Calculated properties

| Formula | Symmetry | Method | Remark | Result |
|---|---|---|---|---|
| AgInSnSe4 | I-4 | r2SCAN+rVV10 | - | ρ 5.61 g/cm³; formation energy with respect to competing phases 6 meV atom⁻¹; E_coh per atom 3.34 eV/atom |
| TlHgY2 | Fm-3m, No. 225 | DFT-r2SCAN | - | V/N 26.2 Å3/atom |
| La2Ba3O6 | P-3m1, No. 164 | DFT-r2SCAN | - | theoretical minimum direct band gap 2.84 eV |
| Nd4Cu3Bi8 | P-4m2 | r2SCAN+rVV10 | 4f moments left out | magnetic moment per atom 0.00 μB per atom |